DFT results

1. MgZrAuIn (Pmmm): r2SCAN meta-GGA states at the Fermi level per eV per atom of its element (Zr 4d) 1.37, states at the Fermi level per eV per atom of its element (Au 5d) 0.14, states at the Fermi level per eV per atom of its element (In 5s) 0.015, states at the Fermi level per eV per atom of its element (In 5p) 0.24
2. orthorhombic Li2CeSe2S (Cmmm): r²SCAN shifted to the HSE06 gap calculated onset above band gap 0.23 eV, onset of direct absorption at 10 per μm 1.97 eV, direct absorption at 589 nm 18 per μm, efficiency of an ideal solar cell 0.5 μm thick by direct absorption 23.7 %
3. Sc2ZrPdCu2Al3 (Amm2): r2SCAN meta-GGA mean Bader charge (Sc) 1.56 e, mean Bader charge (Zr) 1.41 e, mean Bader charge (Pd) -3.18 e, mean Bader charge (Cu) -2.13 e, mean Bader charge (Al) 0.97 e
4. orthorhombic RaMnF4 (Cmc2_1): r²SCAN+U nearest neighbours (Mn–F) 2.06 Å, nearest neighbours (Ra–F) 2.70 Å
5. triclinic Mn5In3O12 (P1): r²SCAN+U shear modulus 70.9 GPa, Young's modulus 187 GPa, Poisson ratio 0.32, density 6.34 g/cm³, hydrostatic bulk modulus 165 GPa, universal anisotropy index 0.44
6. monoclinic AcAg2O4 (C2/c): r2SCAN meta-GGA field gradient Vzz (Ac) 3.71 ×10²¹ V/m², field gradient's asymmetry (Ac) 0.75
7. Ta3RuAl2C (Fd-3m): r2SCAN meta-GGA states at the Fermi level 0.29 per eV per atom
8. tetragonal SrCa2LaCo (P4/mmm): r2SCAN meta-GGA absorption of a small sphere in water (400 to 700 nm) 30 μm²/μm³, absorption of a small sphere in water (700 to 1350 nm) 8.3 μm²/μm³
9. tetragonal Cu3AlSe4 (I-42m): r2SCAN meta-GGA field gradient Vzz (Al) -0.08 ×10²¹ V/m², field gradient's asymmetry (Al) 0.00, quadrupole coupling size (Al) 0.296 MHz, highest NQR line (Al) 0.089 MHz, field gradient Vzz (Se) 3.68 ×10²¹ V/m², field gradient's asymmetry (Se) 0.57
10. orthorhombic ZnNi4O6 (Cmcm): r²SCAN+U formation energy -1.1 eV/atom
11. monoclinic W2MoAl4Ge2 (C2): r2SCAN meta-GGA states at the Fermi level 0.29 per eV per atom
12. BaMn3(PO4)3 (Imma): HSE06 hybrid DFT sizes of the largest moments within atomic spheres (Mn) 4.26 μB
13. TlIn(CO3)2 (C2/c): r2SCAN meta-GGA distance to the next valence band 0.00 eV
14. Sr2RuSbO6 (P21/c): r2SCAN meta-GGA sizes of spin moments (with spin-orbit coupling, Ru) 0.63 μB
15. rhombohedral Ni2InTaO6 (R3): HSE06 hybrid DFT calculated band gap 4.4 eV
16. orthorhombic KBr7 (Cmcm): r²SCAN+rVV10 shifted to the HSE06 gap refractive index at 589 nm (along a) 1.90, refractive index at 589 nm (along b) 2.90, refractive index at 589 nm (along c) 2.30